DFT results

With HSE, we obtain for Sc on Hf's site next to Ta on Hf's site in HfZrO4 in Pc (polar orthorhombic phase, Hf and Zr in alternate (001) planes, charge +1, spin 1/2, about C1 symmetry) a net spin on all the Hf atoms of -0.01 electrons, a net spin on all the O atoms of 1.04 electrons, a net spin on all the Sc atoms of -0.01 electrons, a net spin on all the Ta atoms of 0.00 electrons and a net spin on all the Zr atoms of -0.02 electrons.
With r2SCAN ΔSCF on r2SCAN+rVV10 geometries, we obtain for a Hf atom (bonded to 4 Br, and to 3 Co of the surface) of intact adsorbed HfBr4 on adsorbate-free Co(0001) (adsorbed at an areal density of 1.19/nm²) (remark: not checked against measurements; about the mean of a spin-split line; less sure for a transition metal in a compound) a core-level Hf 4f7/2 binding-energy shift (relative to Hf bonded to 4 Br in gaseous HfBr4, after adding the adsorbate-free surface's work function) of -3.23 eV, an initial-state part of the Hf 4f7/2 shift (relative to Hf bonded to 4 Br in gaseous HfBr4, after adding the adsorbate-free surface's work function) of -0.48 eV and a final-state (screening) part of the Hf 4f7/2 shift (relative to Hf bonded to 4 Br in gaseous HfBr4, after adding the adsorbate-free surface's work function) of -2.75 eV.
Calculations on an O atom (bonded to 1 In and 3 Zn; 3.80 Å from the defect) at an O vacancy (charge 0; the missing O was bonded to 2 In and 1 Zn; nearest metals In at 2.0 Å, In at 2.1 Å, Zn at 2.6 Å, Zn at 2.8 Å and Zn at 3.4 Å) in In-Zn-O in the amorphous phase (In:Zn at. ratio 1:3) with r²SCAN (remark: such values missed their lab check; a learned potential made the glass; it may ionize in a larger cell) yield a quadrupole coupling C_Q of ¹⁷O of 2.93 MHz and a field-gradient asymmetry η of 0.64.
With GGA-PBEsol, we obtain for manganese as a solute on the (0001) face of Ru in P6$_{3}$/mmc (Mn replacing a surface-layer Ru atom halfway across the terrace, one for every 8.1 Å of step, close-packed, square-faceted A step on unreconstructed vicinal (01$\bar{1}$9) with alternating A and B steps an average of 10.5 Å apart) a height above the unrelaxed terrace of -0.04 Å and a shortest Mn-Ru distance of 2.58 Å.
With TASK on r2SCAN geometries, we obtain for AlAs (space group F-43m) doped with O to 1.4×10²¹ cm⁻³ (6.25% substitution of As) (non-SOC calculation, ordered array of charge-neutral dopants, undoped r2SCAN cell parameters, dopant point group 3m) (remark: not checked against measurements) a magnetic moment per dopant of 1 μB, a magnetic moment on O of 0.05 μB and a magnetic moment on O's neighbors of 0.22 μB.
Calculations on the transition state of the gas-phase protolysis Rh(MeCp)(chd) + HBr → Rh(chd)Br + MeCpH (singlet path; MeCpH: 1-methylcyclopentadiene, chd: 1,3-cyclohexadiene) with ωB97X-D3(BJ) yield a magnitude of the imaginary frequency of 300 cm-1 and a total Hirshfeld charge on the first reactant's atoms of 0.47 e.
Calculations on an O atom (bonded to 1 In and 2 Ga; 2.32 Å from the defect) at an O vacancy holding one H (charge +1; as H on metal; the missing O was bonded to 3 Ga; nearest metals Ga at 1.7 Å, Ga at 2.1 Å, Ga at 2.2 Å, Ga at 3.4 Å and Ga at 3.6 Å) in In-Ga-O in the amorphous phase (In:Ga at. ratio 1:5) with r²SCAN (remark: such values missed their lab check; a learned potential made the glass; the structure isn't a minimum in HSE06) yield a quadrupole coupling C_Q of ¹⁷O of 5.82 MHz and a field-gradient asymmetry η of 0.78.
With harmonic transition-state theory on r2SCAN+rVV10//rev-vdW-DF2, we obtain for Ta(CH$_{3}$)$_{3}$(NH$_{2}$)Cl$_{2}$* + H* → Ta(CH$_{3}$)$_{2}$(NH$_{2}$)Cl$_{2}$* + CH$_{4}$* on the N-terminated ε-TaN(10$\bar{1}$1) surface (remark: the same calculation in rev-vdW-DF2 missed its lab check on barriers; a bond is so stretched that an adsorbate may be little more than its pieces; the barrier may be far too high, as the path may not begin at the reactant's lowest pose; the path may not begin at the reactant's pose; no saddle, as the path falls straight to the products) a log10 of the backward rate constant in s⁻¹ (300 °C, per site at unit coverages) of -12.1.
Calculations on a bilayer of H-WSeTe (Se-W-Te from the bottom) on H-WSeTe (Te-W-Se from the bottom) in AbA AbA stacking (stacking sequence read from the bottom up, capital letters denote anions) with rev-vdW-DF2 (remark: not checked against measurements; sensitive to the choice of valence shells) yield an energy relative to AbA BcB stacking of 86.85 meV per unit cell and an interlayer spacing between the facing atomic planes of 3.771 Å.
With HSE06//r2SCAN+rVV10, we obtain for the removal of one surface atom as AlF3(g) on AlN(0001), with three F for every four top Al atoms, after replacing 1.0 N per nm² by 3 F each (1.00 nm² cell) (remark: not checked against measurements; a rebuilt layer, which a real surface needn't reach; an upper bound; the polar slab has an unscreened field) a removal energy (at the easiest site found, with any ligands taken from the surface) of 4.40 eV.
Calculations on the reaction Ir(cod)(Cp)* → Ir(cyclo[CCHCHCHCH])(cod)* + H* on Ir(111) precovered with 7.4 O per nm² (1.61 nm² cell, cod: 1,5-cyclooctadiene) with rev-vdW-DF2 (remark: this method missed its lab check on clean surfaces' barriers; the barrier may be too high, as the path starts above the reactants' lowest state) yield an activation barrier from the adsorbed reactant of 0.86 eV and an energy of the transition state less that on the clean surface, both relative to the gas of 0.57 eV.
Calculations on polar o-phase HfO$_{2}$ (Pca21, No. 29) with anion-site fractions of 1.56% N and 1.56% H (zero stress, Hf$_{32}$O$_{62}$NH supercell, lowest-energy unconstrained polarization switching path found for 32 formula units) with HSE06 on r2SCAN+rVV10 geometries yield a calculated band gap (at the transition state) of 5.4 eV.